First-principles data

HSE06 ΔSCF on r2SCAN+rVV10 geometries run on amorphous SiO2 with 4.1 OH groups/nm², surface O atom (bonded to Si, and to In of the adsorbate; 0.5 Å below the adsorbate-free surface's top heavy atom; one of 2 alike) beside the adsorbed product of the step O-H* + (O)2InMe* → (O)3In* + CH4 (earlier: InMe3 binds at O-H and loses Me as CH4, then the grafted group loses Me as CH4 to another O-H), coverage = 0.69/nm2 (remark: its lab check passed, but had no case like this; one small patch, and a learned potential made the glass; the surface is metastable, as it has a lower form; the product may have lower forms) finished: O 1s core-electron binding energy (CEBE) from the adsorbate-free substrate's vacuum level on a scale anchored to one measured line = 537.27 eV, oxygen 1s core-electron binding energy shift (ΔCEBE) from the same level in the substrate = -0.89 eV
r2SCAN ΔSCF on r2SCAN+rVV10 geometries run on hydroxylated (-111) surface of monoclinic HfO2 with 2.3 terminal and 2.3 bridging OH groups per nm², surface O atom (bonded to H, O and Hf; donating an H bond to F; 0.2 Å below the adsorbate-free surface's top heavy atom) beside reacted XeF2 (split into Xe (on Hf) and 2 × F (on Hf)), coverage = 0.76/nm2 (remark: its lab check passed, but had no case like this; other products may be lower; less sure, as electrons probably drifted into a level that the hole pulls down) finished: O 1s core-electron binding energy (CEBE) from the adsorbate-free substrate's vacuum level on a scale anchored to one measured line = 538.93 eV, oxygen 1s core-electron binding energy shift (ΔCEBE) from the same level in the substrate = 3.72 eV, final-state relaxation term in BE(O 1s) − BE(substrate O 1s) = 0.48 eV
PBEsol ΔSCF on r2SCAN+rVV10 geometries run on clean α-Al2O3(0001), surface O atom (bonded to 2 Al, and to B of the adsorbate; 0.4 Å above the adsorbate-free surface's top heavy atom) beside intact adsorbed BCl3, coverage = 0.73/nm2 (remark: its lab check passed, but had no case like this; at best metastable, as a reacted form is lower; a bond of the surface opens) finished: O 1s core-electron binding energy (CEBE) from the adsorbate-free substrate's vacuum level on a scale anchored to one measured line = 537.56 eV, oxygen 1s core-electron binding energy shift (ΔCEBE) from the same level in the substrate = 2.10 eV
PBEsol ΔSCF on r2SCAN+rVV10 geometries run on pristine surface of amorphous InGaZnO4, surface O atom (bonded to Ga and 2 In; 2.9 Å below the adsorbate-free surface's top heavy atom) beside reacted InEt3 (split into C4H10In (on O) and C2H5 (on In)), coverage = 0.86/nm2 (remark: its lab check passed, but had no case like this; one small patch, and a learned potential made the glass; other products may be lower) finished: O 1s core-electron binding energy (CEBE) from the adsorbate-free substrate's vacuum level on a scale anchored to one measured line = 535.96 eV, oxygen 1s core-electron binding energy shift (ΔCEBE) from the same level in the substrate = -0.13 eV
RPBE ΔSCF on r2SCAN+rVV10 geometries run on bare NiAl(110), O atom (bonded to N, and to Al of the surface) of intact adsorbed N2O, coverage 1.08 per nm² (remark: its lab check passed, but had no case like this; at best metastable, as a reacted form is lower) finished: O 1s binding energy (referenced to the Fermi level, calibrated to one measured line) = 530.56 eV
PBEsol ΔSCF on r2SCAN+rVV10 geometries run on clean C54-TiSi2(001), O atom (bonded to H and C, and to Ti of the surface) of intact adsorbed hexafluoroacetylacetone (enol), coverage = 0.64/nm2 (remark: its lab check passed, but had no case like this; the thin slab distorts; the surface is metastable, as it has a lower form) finished: O 1s binding energy (referenced to the Fermi level, calibrated to one measured line) = 534.18 eV
PBEsol ΔSCF on r2SCAN+rVV10 geometries run on H_fcc/Ru(0001) at θ_H = 1, O atom (in C9H24NO3Si, which has no bond to the surface; bonded to C and Si; one of 3 alike) of reacted (3-aminopropyl)triethoxysilane (turned into C9H24NO3Si (with H from the slab, with no bond to the surface)), coverage = 0.63/nm2 (remark: its lab check passed, but had no case like this; other products may be lower; the hole is probably overscreened in this small cell) finished: O 1s binding energy (referenced to the Fermi level, calibrated to one measured line) = 533.39 eV
RPBE ΔSCF on r2SCAN+rVV10 geometries run on gaseous 1-dimethylamino-2-propanol (Hdmap), O atom (bonded to H and C), isolated molecule finished: O 1s BE (vs. E_vac, one-point calibration to experiment) = 537.79 eV, ΔBE(O 1s) vs. gas-phase H2O (reference O bonded to 2 H) = -2.11 eV